{"compound": "La2Y4SnSiC2", "space_group": "I4/mmm", "method": "r²SCAN", "remark": "doubtful: the cell and its end members may not have kept one structure", "excess enthalpy over a mechanical mixture of Fm-3m Y6SnSiC2 and Fm-3m La6SnSiC2 [meV per atom]": 42.12}